Simulation summary

PET-OMAD-S (machine-learned potential) predicts that Ag1 Cu5 in P-6m2 has a formation enthalpy of 0.09 eV per atom.
AM05 gives As2 B3 In1 Sb2 in Amm2 a formation enthalpy of 0.40 eV per atom.
GAM gives ordered Hf0.5Ti0.5Ge in P2/m a formation enthalpy of -0.44 eV per atom.
DFT-PBEsol predicts that As3 Ga3 In2 P2 in R3m has a formation enthalpy of -0.26 eV per atom.
PET-MAD-S 1.6 (machine-learned potential) gives Cu2 Ti3 W1 in P4/mmm a formation enthalpy of -0.04 eV per atom.
hybrid DFT (HSE06) predicts that C1 N2 V1 Zr2 in Imm2 has a formation enthalpy of -1.27 eV per atom.
DFT-PBEsol gives Mn1 Ni10 Sn1 in C2/m a formation enthalpy of -0.07 eV per atom.
SOGGA predicts that Ag1 In1 Sc1 in Amm2 has a formation enthalpy of -0.38 eV per atom.
PET-MAD-S 1.6 (machine-learned potential) gives Cu1 Ga1 Sr1 Zn2 in Imm2 a formation enthalpy of -0.29 eV per atom.
LAK predicts that S1 Sb4 Se1 Te4 in Pm (remark: doubtful: it includes the strain energy of another functional's geometry) has a formation enthalpy of -0.05 eV per atom.
PET-MAD-S 1.6 (machine-learned potential) predicts that HfSi2C3 in Pmm2 has a formation enthalpy of -0.19 eV per atom.
hybrid DFT (HSE06) gives Al1 B8 Mo2 Ta1 in P6/mmm (remark: doubtful: it includes the strain energy of another functional's geometry) a formation enthalpy of -0.35 eV per atom.
r2SCAN+D3(BJ) gives Ga1 Ge2 O7 Sc1 in C2 (remark: doubtful: it includes the strain energy of another functional's geometry) a formation enthalpy of -2.35 eV per atom.
DFT (LDA) gives Br3 Cl3 Ge2 Sr1 in Cm (remark: doubtful: it includes the strain energy of another functional's geometry) a formation enthalpy of -1.43 eV per atom.
RPA@r2SCAN gives C1 Hf3 N2 in P-3m1 a formation enthalpy of -1.58 eV per atom.
vdW-DF2 predicts that Au2ZnSiS4 in I-42m has a formation enthalpy of -0.42 eV per atom.